Compound	Symmetry	Case	Functional	Remark	Result
alpha-Al2O3	R-3c, #167	pair made of a Si substitutional on Al and a Si substitutional on Al	HSE06	-	metastable double donor level (2+/1+) above Ev 6.86 eV; metastable double donor level (2+/1+) below Ec 1.24 eV; metastable donor level (1+/0) above Ev 5.99 eV; metastable donor level (1+/0) below Ec 2.12 eV; metastable acceptor level (0/1-) above Ev 6.56 eV; metastable acceptor level (0/1-) below Ec 1.55 eV
wurtzite GaN	P63mc	C on N's site next to Li on Ga's site	r2SCAN	C_N–Li_Ga(+3) can rearrange into a lower defect; C_N–Li_Ga can rearrange into a lower defect	metastable transition level (4+/3+) above Ev -0.53 eV; metastable triple donor level (3+/2+) above Ev 1.00 eV